Calculated properties

Q: What does RPBE give for PH$_{3}$ on clean Au(111) (non-dissociative adsorption, θ = 0.86 nm⁻²) (remark: the real surface's reconstruction is left out)?
A: The shortest P(adsorbate)-Au(surface) bond length is 2.41 Å.